| Crystal | Symmetry | Case | Functional | Remark | Specific surface energy [J/m²] |
|---|---|---|---|---|---|
| Ba2NbO(PO4)2F | P1 | (010) surface | r²SCAN | - | 0.39 |
| La4Ni3Ir | Pmm2 | (001) surface, no spin | LDA | - | 0.76 |
| Sr₂Pd₄Zn₅(133) | Fmmm | - | r²SCAN | - | 0.94 |
| Ta2V2C3 | C2/m | (001) surface | r²SCAN | - | 2.41 |
| LiTi₃Rh₄(112̄0) | R3̄m | - | r²SCAN | - | 1.93 |
| Nd3Ni2Ga3 | Cmcm | (001) surface, no spin | r²SCAN | - | 1.00 |
| V2Ru3Be | P-3m1 | (10-10) surface | r²SCAN | - | 3.17 |
| Sc2PdCu | P4/mmm | (103) surface | r²SCAN | - | 1.51 |
| Ag₁₆Zn₈FeSn₇Te₈S₂₄(001) | Cm | - | r2SCAN+rVV10 | - | 0.51 |
| Co₁₆Si₁₅As(111) | Fm3̄m | - | r²SCAN | - | 1.16 |
| Bi₂AsTe(101̄7) | R3̄m | - | r2SCAN+rVV10 | - | 0.36 |
| ZnInGaO₄ (indium gallium zinc oxide) | P2₁/m | (001) slab | r²SCAN | - | 0.48 |
| RbNbSBr₄(310) | C2 | - | r²SCAN | - | 0.11 |
| Ba4PtSn11O16 | Pm | (100) surface | r²SCAN | may be polar | 0.40 |
| Ta3P | P42/n | (110) surface | r²SCAN | - | 2.23 |
| HoGa₂ (holmium digallide) | P6/mmm | (112̄1) slab | r²SCAN | - | 1.39 |
| NiAs-type platinum monobismuthide(101̄0) | - | - | r²SCAN | - | 0.64 |
| YTaRu2 | Fm-3m | (311) surface | r²SCAN | - | 2.20 |
| Gd₂HgS₄(310) | Fd3̄m | - | r²SCAN | - | 0.64 |
| Ti₃Tc(011) | Immm | - | r²SCAN | - | 2.25 |
| Au8Zn2Sb | C2/m | (100) surface | r²SCAN | - | 0.58 |
| La₃AgSiS₇(303̄1) | P6₃ | - | r2SCAN+rVV10 | perhaps lowered by a distortion | 0.86 |
| Mn₃Sn₂(102) | Pnma | - | r²SCAN | - | 1.00 |
| Ga₂V₃O₈(011) | Cmce | - | r²SCAN | - | 1.09 |